Calculated properties

## Ag3Al2CoCu6 (Cm)
DFT-r2SCAN results
V/N: 13.4 Å³/atom

## MoP2 (Cmc2_1)
DFT-PBEsol results
heat of formation: -0.64 eV atom⁻¹

## AuAl (P21/m), +1.5% uniaxial strain along [001], other dimensions held
mBEEF results
DOS near E_F (about ±0.2 eV): 0.233 states/eV per atom

## Pd3V (P6_3/mmc)
DFT (LDA) results
wavenumber of the lowest-lying optical phonon at the Brillouin zone centre (negative if imaginary): 68.64 1/cm

## Cl6K2NaSm (Fm-3m)
DFT-PBEsol results
heat of formation: -1.98 eV atom⁻¹

## C10H8N2S (P-1)
HSE06+D3(BJ) results
remark: without LO-TO splitting
highest Γ-point phonon frequency: 3243 1/cm

## AsNpTe (P4/nmm), uniaxially strained by +3% along [001], zero transverse strain
DFT-HSE06 results
calculated band gap: 0.00 eV

## C4H5N3S (P-1)
HSE06+D3(BJ) results
remark: doubtful
direction-averaged hole mass m_h (harmonic mean): 3.696 m_0

## InPSc2 (R-3m)
DFT-r2SCAN results
heat of formation: -1.07 eV atom⁻¹

## As2Te (P-3m1), under 0.5 GPa
r²SCAN+D3(BJ) results
volume strain ε_V: -1.229 %

## As2Ga7P5 (I-4m2)
MACE-MPA-0+D3(BJ) (machine-learned potential) results
arithmetic mean of the Voigt and Reuss shear moduli: 41.01 GPa
Hill-averaged Young's modulus: 105.6 GPa
C11: 144.4 GPa
C12: 38.85 GPa
C13: 64.21 GPa
C33: 121.8 GPa

## FeIn3Ir4 (P4/mmm), -1.2% equibiaxial strain in (001)
DFT-HSE06 results
magnetization M: 0.58 μB per atom

## Bi2InO4F (C2/m)
DFT-r2SCAN results
calculated band gap: 2.70 eV

## Mg2O6PbZr (R3), +3% equibiaxial strain in (0001)
SCAN results
V/N: 12.1 Å³/atom

## BaSr2Mg3O6 (C2)
DFT-HSE06 results
calculated band gap: 4.62 eV

## C5H9NSe3S (P1)
SCAN results
remark: doubtful: it includes the strain energy of another functional's geometry
heat of formation: 0.01 eV atom⁻¹